Simulation summary

Lu$_{2}$BaO$_{4}$ (space group Pnma); r2SCAN shifted to the HSE06 gap; index of refraction for a-polarized light (589 nm): 2.00; refractive index at 589 nm for light polarized along b: 2.02; n (E ∥ c, λ = 589 nm): 2.00
Sn$_{3}$Pd$_{4}$MgSr$_{2}$ (space group P$\bar{4}$m2); r²SCAN; Sr 4d contribution to N(E$_{F}$) in states per eV per Sr atom: 0.52; Pd 4d contribution to N(E$_{F}$) in states per eV per Pd atom: 0.26; Sn 5s contribution to N(E$_{F}$) in states per eV per Sn atom: 0.046; Sn 5p contribution to N(E$_{F}$) in states per eV per Sn atom: 0.76
CoCaC (space group P2$_{1}$/c); r²SCAN; atomic volume: 14.3 Å^3/atom
CoZnAc$_{2}$O$_{6}$ (space group R$\bar{3}$); r2SCAN+U; E$_{f}$: -2.60 eV/atom
Ni$_{9}$La$_{2}$Ca (space group R3m); r²SCAN; d ln M/d ln V: 2.20; bulk modulus of elasticity: 120 GPa
C$_{11}$H$_{12}$O$_{4}$ (space group P$\bar{1}$); HSE06; theoretical E$_{g}$: 4.24 eV
NaFe3V3O12 (space group P1); r2SCAN+U; CBM effective mass: 16.00 mₑ
NbK$_{2}$BrCl$_{6}$ (space group P1); HSE06; theoretical E$_{g}$: 1.66 eV
Tb$_{3}$SiBr$_{3}$ (space group I4$_{1}$32); r2SCAN+rVV10; wavelength of the dip in reflectivity: 410 nm; dip reflectance: 17 %
C4H3N5O3 (space group P21/c); HSE06; theoretical E$_{g}$: 2.40 eV
AgIn2 (space group I41/amd); r²SCAN; CIELAB lightness L*: 93; redness (a*): 0.00; CIE b*: 2; chroma (C*$_{ab}$): 2
Ru$_{2}$O$_{3}$F$_{3}$ (space group R$\bar{3}$); r²SCAN; dE_g/dP: 2.2 meV/GPa; theoretical bandgap volume deformation potential α$_{V}$: -0.18 eV; theoretical rate of change of the minimum vertical gap with the natural logarithm of volume: -0.07 eV; d ln M/d ln V: 0.36; bulk modulus of elasticity: 78.3 GPa